DFT results

Crystal; Symmetry; Functional; E_form [eV atom⁻¹]
tetragonal KAg₂VS₄; I4̄2m; r2SCAN; -0.78